amorphous Ga-Zn oxide (Ga:Zn = 5:1), O atom (bonded to 4 Ga; 2.74 Å from the defect) at an O vacancy with one H 3.9 Å away (charge +1; as H on metal; the missing O was bonded to 3 Ga; the metals nearest to the vacant site are Ga at 1.8 Å, Ga at 2.1 Å, Ga at 2.4 Å, Ga at 2.9 Å and Ga at 3.2 Å); LAK on r2SCAN geometries (remark: such values missed their lab check; a learned potential made the glass); oxygen-17 quadrupolar coupling C_Q -2.39 MHz
an extra Ni atom in organosilicate glass (SiCOH) with one methyl group to each Si, charge -1, Fermi level at mid-gap, mean over cells' lowest sites; HSE06 on r2SCAN geometries (remark: not checked against measurements; the glass is a bond-switching model); E$_{sol}$ vs. isolated Ni atom 0.91 eV
a-InGaZnO$_4$ model prepared by cooling at 270 K/ps, Zn atom (bonded to 4 O; 2.56 Å from the defect) at interstitial H (charge +1; as a hydroxyl; nearest metals Zn at 2.3 Å, Zn at 2.6 Å, In at 2.7 Å, Ga at 2.7 Å and Zn at 2.7 Å); HSE06 on r2SCAN geometries (remark: such values missed their lab check; a learned potential made the glass; the sign means little, as η is near 1); ⁶⁷Zn quadrupolar coupling constant C_Q -46.1 MHz
bare (111)-oriented rhodium surface, ordered monolayer of the phosphonic acid C8H19O3P (R-PO(OH)2 → RPO3H* + ½ H2, R = octyl); BEEF-vdW on rev-vdW-DF2 geometries (remark: not checked against measurements; a small difference, which magnifies errors); reaction energy per additional molecule as coverage goes from 3.22 to 4.02 nm⁻² (negative if favourable) -0.8 eV; reaction energy per additional molecule as coverage goes from 4.02 to 4.60 nm⁻² (negative if favourable) -1.9 eV
cubic In$_2$O$_3$, Na$_{\mathrm{In}}$ defect, In(C2) site, q = -2, without phonon-carrier scattering; HSE06 (partly with r2SCAN force constants) + T-matrix and Boltzmann transport (remark: the same calculation in r2SCAN missed its lab check on dopants that give free carriers; the defect's scattering is probably a little low; the change in the bonds probably reaches beyond the atoms calculated); threshold defect concentration (10% decrease in lattice thermal conductivity κ$_{lat}$, 300 K) 1.3e+20 per cm³
clean Si(001)-2×1, with its top layer of Sb, neutral Bi atom on Si's site, 2.36 nm² cell; r2SCAN+rVV10 (remark: this method missed its lab check); E$_{seg}$(9→3), inter-row site, negative = favourable -0.20 eV; segregation energy from layer 9 to layer 4 (between dimer rows), negative if favorable -0.16 eV; segregation energy from layer 9 to layer 6, negative if favorable -0.02 eV
AlN, B$_{\mathrm{Al}}$-O$_{\mathrm{N}}$ associate, charge 0, spin 1/2, about Cs symmetry, nucleus: Al with 4 N at 1.89 to 1.92 Å, 3.11 Å from the atom with the most spin, mean of 2 alike; r2SCAN on HSE06 geometries (remark: the isotropic part lacks core polarization); isotropic ²⁷Al HFCC 24.0 MHz; ²⁷Al dipolar hyperfine coupling b (A$_∥$ = a$_{iso}$ + 2b) 1.58 MHz
gaseous SnCl2(py), name: dichloro(pyridine)tin; G0W0@ωB97X-D3(BJ)//ωB97X-D3(BJ) (remark: not checked against measurements); binding energy of occupied level 20 counted down from the HOMO, degenerate levels counted once 25.3 eV; binding energy of occupied level 21 counted down from the HOMO, degenerate levels counted once 26.3 eV; binding energy of occupied level 22 counted down from the HOMO, degenerate levels counted once 30.4 eV
baddeleyite (ZrO$_2$), Sc$_{\mathrm{Zr}}$ defect, M$_{tot}$ = 1 μ_B at q = 0, M$_{tot}$ = 0 μ_B at q = -1; HISS (remark: the same atoms are lower as another defect); mass-weighted atomic displacement between the relaxed 0 and -1 charge states 2.60 amu^½ Å; maximum atomic displacement between charge states 0 and -1 0.18 Å
corundum (Al$_2$O$_3$), Ru$_{\mathrm{Al}}$ defect, charge +2, spin 3/2, about C3 symmetry, nucleus: Al with 6 O at 1.82 to 2.05 Å, 3.6 Å from the atom with the most spin, mean of 3 alike; r2SCAN on HSE06 geometries; quadrupole coupling constant C$_Q$(²⁷Al) 3.85 MHz; Voronoi atomic spin population ρ 0.004 electrons
Ni2Al3 (P-3m1), Ge migration by the vacancy mechanism, starting from Ge on Ni's site and a vacancy of Ni, whose lowest pair has Ge moved to Al's site; optB86b-vdW on r2SCAN geometries (remark: not checked against measurements; an upper bound; activation energies built on it missed their lab check); E$_m$ in the (001) plane 2.68 eV; upper bound on the barrier to 3D long-range migration, E$_m$ 2.88 eV; maximum saddle-point energy of the dopant-moving jumps, with the lowest dopant–vacancy pair as zero 1.84 eV
HfO$_2$($\bar{1}$11) (monoclinic, clean surface), F atom (in C4F5; bonded to C, and to Hf of the surface) of reacted hexafluorobutadiene (split into C4F5 (on Hf and O) and F (on Hf)), at a coverage of 0.76/nm²; HSE06 ΔSCF on r2SCAN+rVV10 geometries (remark: not checked against measurements; other products may be lower); gas-phase-referenced F 1s CLS (C$_4$F$_6$, F bonded to C, F–C 1.35 Å) -0.79 eV
GaAlAs2 (P-4m2) with Si on 12.5% of the Ga sites (1.4×10²¹ cm⁻³), ordered alloy, periodic array of neutral dopants, at the undoped r2SCAN lattice, no spin-orbit coupling; TASK on r2SCAN geometries (remark: not checked against measurements); root-mean-square matrix element for electron scattering by dopants, multiplied by the cell volume, at wavevector transfer 1.11 Å⁻¹ and 0.00 eV from the band edge 67 eV Å³
Y at the Σ3 (111)[1-10] symmetric tilt grain boundary in bcc Mo, one solute atom per 0.69 nm²; r²SCAN (remark: only its sign was checked against measurements); change in ideal work of separation per segregant atom, Rice-Wang thermodynamic model, segregant at its most favourable site on either fracture surface (negative if embrittling) -2.13 eV; W$_{sep}$(segregated) − W$_{sep}$(clean), solute at the lowest-energy site on either fracture surface -0.50 J/m²
cubic AlSc (Pm$\bar{3}$m, no. 221), indium diffusion by exchange with a vacancy, substitutional on the Al site, paired with V_Al; PBEsol on r2SCAN geometries (remark: the same calculation in r2SCAN missed its lab check; an upper bound); activation energy of diffusion at a fixed vacancy concentration 2.52 eV
transition state of the gas-phase protolysis Pt(CH3)2(cod) + CH3CH2OH → Pt(CH3CH2O)(CH3)(cod) + CH4, singlet path; cod: 1,5-cyclooctadiene; ωB97X-D3(BJ); forming H–C bond length 1.39 Å; Mayer bond index for the forming H-C bond 0.49
hydrogenated a-Si containing 10 atomic percent hydrogen (represented by H$_{12}$Si$_{108}$), reaction Si-Si + HCl → Si-Cl + H-Si of one molecule with one Si-Si bond, at one typical 2.29 Å bond, attacked Si bonded to 1 H and 3 Si, leaving Si bonded to 4 Si at 103°, 113° and 123° to the bond; transition-state theory on r2SCAN+rVV10 (remark: not checked against measurements; a learned potential made the glass; the attacked bond doesn't fully break; no tunnelling or back reaction); decadic logarithm of the kinetic prefactor in s⁻¹ with the zero-point vibrational term at 25 °C 14.1; log10 of the reaction rate constant k in s⁻¹ at 400 °C, starting from the molecular precursor state beside the bond 12.0; decadic logarithm of the kinetic prefactor in s⁻¹ with the zero-point vibrational term at 400 °C 13.4; log10 of the reaction rate constant k in s⁻¹ at 900 °C, starting from the molecular precursor state beside the bond 12.4; decadic logarithm of the kinetic prefactor in s⁻¹ with the zero-point vibrational term at 900 °C 13.2
adsorbate-free (100) surface of Si$_{0.5}$Ge$_{0.5}$ with p(2×2)-ordered tilted dimers, F atom (bonded to Si of the surface; one of 2 alike) of reacted F2 (split into 2 × F (on Si)), at a coverage of 0.82/nm²; r2SCAN ΔSCF on r2SCAN+rVV10 geometries (remark: not checked against measurements; one random arrangement of the alloy; other products may be lower); F 1s binding energy shift relative to F bonded to F in gas-phase F$_2$ -6.66 eV; F 1s BE shift due to initial-state effects (reference: F attached to one F in an isolated F$_2$ molecule) -3.31 eV; screening contribution to the F 1s binding energy shift vs. F bonded to F in gaseous F$_2$ -3.35 eV
B in an interstitial site at the coincidence boundary between TiSi$_2$(001) (C54 phase) and TiN(111) (N-terminated), most stable interstitial site, one solute atom per 1.38 nm², matched at 7:19 surface cells, rotated by 4.2°, TiN strained by -3.1% and -3.6%, with a the shortest axis and c the longest; r²SCAN (remark: not checked against measurements; an idealized interface, with no sites tried inside the TiN); segregation energy referenced to an interstitial site in bulk TiSi$_2$ (negative values favor segregation) -0.77 eV
ZnEt2 adsorbed on bare Ge(111), with adatoms and rest atoms (2×2), coverage 0.60 per nm², reacted: split into ZnC2H5 (on Ge) and C2H5 (on Ge), 1 Zn-C bond opened; RPBE-D3//r2SCAN+rVV10 (remark: the same calculation in r2SCAN+rVV10 missed its lab check; other products may be lower); reactive adsorption energy E$_{ads}$ vs. gas-phase adsorbate (more negative = stronger binding) -1.52 eV
hexagonal Re (P6$_3$/mmc, no. 194), tin diffusion by exchange with a vacancy, substitutional on the Re site, paired with V_Re; RPBE on r2SCAN geometries (remark: the same calculation in r2SCAN missed its lab check on differences between solutes); intrinsic diffusion activation energy (equilibrium vacancies) 4.48 eV; activation energy of diffusion at a fixed vacancy concentration 1.35 eV
Si-site B complexed with H in the vicinity of the Si(001)–Si$_3$N$_4$ interface, 9.3 Å from interface 1 on the Si side; r²SCAN (remark: one site in one model; not checked against measurements); hydrogen binding energy at ε$_F$ = ε$_{VBM}$(Si), taking interstitial H at a depth of 8.5 Å in Si as the reference (positive when binding is favourable) 0.91 eV; BE vs. interstitial H at depth 8.5 Å in Si (E$_F$ at Si midgap, positive = bound) 0.91 eV; binding energy relative to interstitial H at a depth of 8.5 Å in the Si (positive if bound) with the Fermi level at the Si conduction band minimum 0.63 eV
the gas-phase reaction TiBr(OMe)3 → TiBr(OMe)2 + OMe; a collision-limit estimate on PBE0-D3(BJ) (remark: not checked against measurements); upper limit of log10 k∞ (k∞ in s⁻¹) at 200 °C -21.6; upper limit of log10 k∞ (k∞ in s⁻¹) at 300 °C -14.4; upper limit of log10 k∞ (k∞ in s⁻¹) at 400 °C -9.3
near-interface In_Hf in an a-HfO$_2$/a-InGaZn$_4$O$_7$ stack, site in the amorphous HfO$_2$ film, 2.6 Å off interface 1, CN = 7 (O); HISS (remark: one site in one model; a metastable level in HSE06; involves a charge at which the stack's own anions bond to each other; the same calculation in HSE06 missed its lab check); defect level (+1/0) above E$_V$ of a-InGaZn$_4$O$_7$ 2.14 eV
interstitial C at the coincidence interface of Si-terminated CoSi2(111) with N-terminated wurtzite AlN(000-1), one solute atom per 1.10 nm², matched at 9:13 surface cells, rotated by 13.9°, AlN strained by 0.7% and 0.7%; r²SCAN (remark: not checked against measurements; an idealized interface, with no sites tried inside the AlN; it's nearly two separate defects in one place; on the faces it's nearly two separate defects; the conductor would break within itself first); free-surface segregation energy from its most stable form, which pushes one Co off its site into an interstice, in bulk CoSi2 (negative if bound) (solute on the CoSi2 fracture surface) -1.29 eV
initially bare Al(100), after adsorbing 9.4 Br per nm², removal of one surface atom as AlBr(g), 1.27 nm² cell; RPBE//r2SCAN+rVV10 (remark: not checked against measurements; a rebuilt layer, which a real surface needn't reach; an upper bound); lowest-energy removal cost among the sites examined, any ligands taken off the surface 1.39 eV
Ni3Si (Pm-3m), interstitial Nb; PBEsol on r2SCAN geometries (remark: not checked against measurements; a lower, disordered structure isn't counted; it pushes an atom of Ni off its site); E$_{sol}$(Nb) vs. bulk Nb 4.24 eV
a 5-layer stack of MoS2 in AbA CaC AbA BcB CbC stacking, sites lettered from the bottom, anions in capitals; optB86b-vdW (remark: not checked against measurements; this method probably binds layers somewhat too strongly); layer-layer binding energy per vdW interface 25.26 meV Å⁻²
GaP, N$_{\mathrm{P}}$-V$_{\mathrm{Ga}}$ associate, charge -2, spin 1/2, about C1 symmetry, nucleus: Ga with 4 P at 2.34 to 2.38 Å, 2.34 Å from the atom with the most spin; HSE; Voronoi atomic spin population ρ 0.006 electrons; l = 0 projected spin population in the atom's PAW sphere -0.003 electrons; N$_p$↑ − N$_p$↓ in the atom's PAW sphere -0.002 electrons; d-orbital spin population in the atom's PAW sphere 0.007 electrons
NiF$_2$ (110) surface, reaction Ni* + 2 F* + 2 SiI4(g) → Ni vacancy + NiI2(g) + 2 SiFI3(g) at a top Ni atom (originally bonded to 5 F), 1.20 nm² supercell; r2SCAN+rVV10 (remark: this method missed its lab check on which materials etch); net reaction energy per atom removed 2.85 eV
Si–H- and NH-bearing β-Si$_3$N$_4$(0001) (6.0 and 6.0 per nm² respectively), one impact of a neutral 25 eV Ar atom, incident at 0° to the surface normal, trajectory 0.10 Å from H (height 0.6 Å above the top) and 0.53 Å from N (depth 0.2 Å below the top), 0 K slab; r2SCAN molecular dynamics (remark: not checked against measurements; one trajectory, not a mean); final kinetic energy of the scattered Ar atom 4.36 eV; fraction of incident energy retained by the reflected Ar 17.5 %; angle of emergence of the backscattered Ar from the normal 21 °; scattering angle θ of reflected argon (from the direction of incidence) 159 °
cubic AlP (F$\bar{4}$3m, no. 216), [111] tensile deformation with full transverse and shear relaxation; r²SCAN; stiffness of the softest long-wavelength acoustic mode at a tensile strain of 15% 24.0 GPa